Computed values

[r²SCAN+rVV10] 8-formula-unit perovskite CaTiO3 cell containing 2 Er in place of Ti and 1 vacant O site, lowest arrangement found, stress-free, space group P1 (remark: not checked against measurements): average Ca–ligand bond length = 2.441 Å, shortest Ca–ligand distance = 2.237 Å, effective coordination number of Ca = 6.7, largest deviation of Ca from its ideal lattice site = 0.45 Å, average Ti–ligand bond length = 1.913 Å, shortest Ti–ligand distance = 1.829 Å
[r²SCAN+rVV10] perovskite CaTiO3 with 1 K for Ca and 1 Ta for Ti in 8 formula units, one quasi-random cell, stress-free, space group P1 (remark: not checked against measurements): average Ca–ligand bond length = 2.490 Å, shortest Ca–ligand distance = 2.336 Å, effective coordination number of Ca = 8, largest deviation of Ca from its ideal lattice site = 0.30 Å, average K–ligand bond length = 2.692 Å, shortest K–ligand distance = 2.492 Å
[r²SCAN+rVV10] perovskite CaTiO3 with 1 Zn for Ti and 1 O vacancy in 8 formula units, lowest arrangement found, stress-free, space group P1 (remark: not checked against measurements): average Ca–ligand bond length = 2.455 Å, shortest Ca–ligand distance = 2.265 Å, effective coordination number of Ca = 7.3, largest deviation of Ca from its ideal lattice site = 0.34 Å, average Ti–ligand bond length = 1.942 Å, shortest Ti–ligand distance = 1.742 Å
[r²SCAN+rVV10] wurtzite GaN with Ca on 16.7% of the cation sites and Si on 16.7% of the cation sites, (0001) film at +2% biaxial strain, one quasi-random Ga32Ca8Si8N48 cell: mean bond distance of Ca to its bonded neighbours = 2.283 Å